{"compound": "solid Os(C14H15)(C5Me5) (C14H15 has SMILES Cc1c2c(c(C)[c-]3cccc13)CCC2)", "system": "hypothetical molecular crystal, P-1, primitive cell containing 2 f.u., structure prototype: the Ru analog", "method": "rev-vdW-DF2", "mean distance between bonded osmium and carbon atoms [angstrom]": 2.203, "shortest C···C contact between neighboring molecules [angstrom]": 3.15, "closest intermolecular C···H contact [angstrom]": 2.60, "shortest H···H contact between neighboring molecules [angstrom]": 2.10}